Computed values

| crystal | symmetry | lab value | theory | heat of formation [eV per atom] |
|---|---|---|---|---|
| orthorhombic RuSi<sub>2</sub> | Cmce, No. 64 | RuSi2 (phase not stated): formation enthalpy = -16 kcal/mol (298 K) | DFT-PBEsol | -0.61 |
| Sc6Sb5Te | C2/m | - | r2SCAN+rVV10 | -1.19 |